Simulation summary

Formula, System, Method, Remark, Result
Al(100) + 6.3 F/nm² (adsorbed on the bare surface), 1.27 nm² cell, r²SCAN+rVV10, "a rebuilt layer, which a real surface needn't reach", number of broken back bonds per cell 15
amorphous In-Ga-Zn oxide (In:Ga:Zn = 4:1:1), "In atom (bonded to 5 O; 3.68 Å from the defect) at interstitial H (charge -1; as H on metal; nearest metals Zn at 1.7 Å, In at 2.1 Å, Ga at 2.2 Å, In at 3.2 Å and In at 3.7 Å)", r²SCAN, "not checked against measurements; a learned potential made the glass; usually not the lowest form at this charge; includes a lasting rearrangement of the glass; without the cell's charged background, about 0.2 eV higher per unit of positive charge; with the core hole its sign may differ", "initial-state ΔBE(In 1s) vs. the In mean in the defect-free film 0.43 eV; In 1s binding energy shift without final-state effects, relative to the same atom in the absence of the defect 0.23 eV"
SiClF3 adsorbed on Ni/Si-terminated NiSi(010) (axes b < a < c), -, rev-vdW-DF2, -, "ZPE change on adsorption 0.02 eV; net Bader charge of the adsorbate -0.06 e; ΔWF on adsorption, 1.16 nm² per adsorbate -0.02 eV; highest-frequency harmonic mode of the adsorbate 962 cm^-1"
bare Si(001) slab with the (2×1) reconstruction, "band of the rock of CH3 bonded to Si (mixed with the wag of SiH2 bonded to C and Ge; 2 modes per cell) at the reacting site after the step SiH3CH3(g) → SiH2CH3* + H* (at neighbouring atoms of two dimers in one row (bare Ge and bare Ge)), 2.4 nm² cell", r²SCAN+rVV10, the product may have lower forms, band composition (share of the assigned motion) 62 %
"NH2/NH-terminated amorphous Si3N4 (4.3 NH2/nm², 4.3 NH/nm²)", "reaction [CH3O3S]* + Mo(CO)6 → [CH3O3S]Mo(CO)5* + CO at a full inhibitor layer of methanesulfonic acid (bound by MeSO3H + NH2* → CH3SO3* + NH3; 3.4 per nm²), less one molecule per cell,, 1.16 nm² cell, gas at 10 Pa", transition-state theory on rev-vdW-DF2//r²SCAN+rVV10, not checked against measurements; its edge-sharing tetrahedra may be unusually reactive; one patch of a glass that a learned potential made; the slab has a lower form; with estimated vibrations, "log10(r_net / s⁻¹) per site at 150 °C, competing reactions neglected -13.3; log10(r_net / s⁻¹) per site at 250 °C, competing reactions neglected -10.7; log10(r_net / s⁻¹) per site at 350 °C, competing reactions neglected -9.0"
the reaction Al(CH3CH(CH2)CH3)3Br* + TiBr3* → Al(CH3CH(CH2)CH3)2Br* + Ti(CH3CH(CH2)CH3)Br3* on Al-terminated Al3Ti(110), -, rev-vdW-DF2, this method missed its lab check; the program warned about an electronic state, reaction barrier referenced to the separately adsorbed reactants 0.61 eV
gaseous CoH, name: cobalt monohydride, ωB97X-D3(BJ), -, cobalt–hydrogen distance 1.533 Å
"monoclinic (P21/c) Hf0.5Zr0.5O2 with Y on 6.25% of the cation sites, compensating vacancies on 1.56% of the O sites and uncompensated vacancies on 1.56% of the O sites", "stress-free, one quasi-random Hf15Zr15Y2O62 cell", r²SCAN, not checked against measurements, shortest axis of the pseudocubic unit cell 5.159 Å; intermediate edge length of the pseudocubic cell 5.212 Å; length of the longest pseudocubic cell edge 5.328 Å